Formula, System, Functional, Remark, "E_coads (both molecules before reaction, negative when bound) [eV]"
"silylated a-SiO2 (OSiMe3: 2.1 nm⁻², OH: 2.1 nm⁻²)", "etch step (*O)3Si(OH) + HF(g) + NH3(g) → (*O)3SiF + H2O(g) + NH3(g) (HF replacing OH, with NH3 as the proton's relay), at the silicon atom originally bound to oxygen at 1.60, 1.61, 1.62 and 1.65 Å, with the 1.62 Å bond being cleaved, 1.45 nm² slab model", rev-vdW-DF2//r2SCAN+rVV10, not checked against measurements; a proton is already shared or passed in the adsorbed state; one patch of a glass that a learned potential made; one site of one small amorphous model, -1.44